## monoclinic Al2B2GaInSb6 in C2, monoclinic
HSE06 hybrid DFT results
remark: doubtful: it includes the strain energy of another functional's geometry
E_mix (ref. InAlBSb3 and GaAlBSb3, both Imm2): 4.309 meV per atom